Computed values

compound  symmetry  system  theory  result
Ru3Zn  P-6m2, #187  -  PBEsol  lowest zone-center optical phonon frequency (negative if imaginary) 98.97 cm⁻¹
HfAuCuZn  F-43m  -  PET-OMat-S (machine-learned potential)  shear modulus (VRH average) 22.10 GPa; VRH-averaged elastic modulus E 62.79 GPa; C11 142.3 GPa; C12 127.0 GPa; C44 43.34 GPa; Poisson's ratio (Hill) 0.421
Mg3ZnSn2O8  R-3m  -  rigid-ion Morse (force field)  C44 43.80 GPa; Poisson's ratio (Hill) 0.353; polycrystalline P-wave velocity 6.452 km s⁻¹; polycrystalline transverse sound velocity 3.079 km s⁻¹; θ_D from elastic constants 456.7 K
FrLiHgS2  I-4m2, #119  +1.5% shear strain between [110] and [001]  HSE06  theoretical direct band gap 2.062 eV
SrInAlTe2Se2  Pnc2, #30  -  PBEsol  formation energy from the elements -0.93 eV/atom
AuRhCuZn  F-43m, #216  -  PBEsol  C44 104.3 GPa; Drude plasma energy ħω_p averaged over directions 5.347 eV; product of resistivity and electron mean free path, averaged over directions 14.60 10⁻¹⁶ Ω m²; Poisson's ratio (Hill) 0.364
LaGaTeSe  Pmc21, #26  -  r2SCAN  electron band mass 0.48 m_0
TiCu3  Pmmn, #59  -  EAM (force field)  lowest zone-center optical phonon frequency (negative if imaginary) 71.67 cm⁻¹
Ir2PdGa3  P4/mmm, #123  -  vdW-DF-cx  electronic density of states near the Fermi level (within about 0.4 eV) 0.262 states/eV per atom
Li4NiZn3  P4/mmm, #123  on the lattice of Mg4NiZn3  PBEsol  electronic density of states near the Fermi level (within about 0.2 eV) 0.449 states/eV per atom
L10 VPt  -  +4.5% biaxial strain in the (100) plane, other dimensions held  PBEsol  theoretical E_g 0.00 eV
OF2  I41/amd  -  DD-r²SCANH  theoretical E_g 12.28 eV
La2Pt4ZnAg3  C222, #21  -1% biaxial strain in the (100) plane  r2SCAN  lattice parameter a 5.718 Å; unit cell dimension b 12.71 Å; c lattice constant 5.584 Å; density ρ 11.84 g cm⁻³; ⟨d_NN⟩ 2.746 Å; smallest first-neighbour distance of zinc 2.625 Å
ordered Sc0.5Al0.5N  I41/amd, #141  -  r2SCAN  volume 10.0 Å^3/atom
VTiSi  I4/mmm, #139  -  HSE03  electronic density of states near the Fermi level (within about 0.2 eV) 0.600 states/eV per atom
Ti2VSi6  C222, #21  -  HSE06  theoretical E_g 0.00 eV